{"formula": "BiPd2I2", "sg": "R3m", "xc": "PBE", "density [g/cc]": 7.56, "formation energy ΔEcp relative to the most competing phases [meV per atom]": 23, "E_coh [eV/atom]": 2.83, "D(EF) [per eV per atom]": 0.50}
{"formula": "Cs1 I6 K1 Pd1", "sg": "F-43m", "xc": "r2SCAN", "density [g/cc]": 3.84, "formation energy ΔEcp relative to the most competing phases [meV per atom]": 159, "E_coh [eV/atom]": 2.21}
{"formula": "Ca1 In4 Ir1", "sg": "Pmma", "xc": "r2SCAN", "density [g/cc]": 8.26, "formation energy ΔEcp relative to the most competing phases [meV per atom]": -17, "E_coh [eV/atom]": 3.60, "D(EF) [per eV per atom]": 0.21}
{"formula": "dihafnium selenide", "sg": "P63/mmc", "xc": "r2SCAN+D4", "density [g/cc]": 11.62, "formation energy ΔEcp relative to the most competing phases [meV per atom]": -39, "D(EF) [per eV per atom]": 0.35}
{"formula": "P1 Rh1 S1", "sg": "P213", "xc": "r2SCAN+rVV10", "density [g/cc]": 6.11, "formation energy ΔEcp relative to the most competing phases [meV per atom]": 16, "E_coh [eV/atom]": 5.02, "experiment": "P1 Rh1 S1 (pyrite type): density 6.14 g/cm³ (298 K, X-ray density)"}
{"formula": "Ga2 Li1 Re1", "sg": "Fm-3m", "xc": "r2SCAN", "density [g/cc]": 9.83, "E_coh [eV/atom]": 3.66, "D(EF) [per eV per atom]": 0.35}
{"formula": "C1 Ca1 F4 Lu1 N2 Rb1", "sg": "Pnma", "xc": "r2SCAN", "density [g/cc]": 4.01, "formation energy ΔEcp relative to the most competing phases [meV per atom]": 55, "E_coh [eV/atom]": 5.53}
{"formula": "Pd1 Pt1", "sg": "P63/mmc", "xc": "r2SCAN", "density [g/cc]": 16.53, "formation energy ΔEcp relative to the most competing phases [meV per atom]": 18, "E_coh [eV/atom]": 4.91, "D(EF) [per eV per atom]": 1.51}